DFT results

With PBEsol, we obtain for Si: the Si(001) surface with 1 N and 3 H added, structure 322ef9 an energy referenced to the starting point of -1.78 eV.